monoclinic At2Ba2HgO2 (C2/m, monoclinic) by HSE06 => theoretical band gap 3.48 eV
trigonal Br6HfNa2 (P-31m, trigonal) by HSE06 => theoretical band gap 4.41 eV
tetragonal Ca2Ni4Sb3Zn (P-4m2, tetragonal) by r2SCAN => theoretical band gap 0.00 eV
trigonal InSe3Y (P3m1, trigonal) by HSE06 => theoretical band gap 1.45 eV
trigonal Cu8PdSc3 (P3m1, trigonal) by r2SCAN => theoretical band gap 0.00 eV
monoclinic NaS3TlU (P21/m, monoclinic) by HSE06 => theoretical band gap 1.95 eV
SrAu2ZnGa (I-4m2) by r2SCAN => theoretical band gap 0.00 eV
trigonal GdO6PdSb (P312, trigonal) by HSE06 => theoretical band gap 3.47 eV
Sr3MgGe2 (Ibam) by HSE06 => theoretical band gap 0.86 eV
orthorhombic CGeHf3 (Cmcm, orthorhombic) by r2SCAN => theoretical band gap 0.00 eV
monoclinic CdCl2F2In2 (C2/m, monoclinic) by HSE06 => theoretical band gap 3.03 eV
CuNi2SeS2 (Cmc21) by HSE06 => theoretical band gap 0.00 eV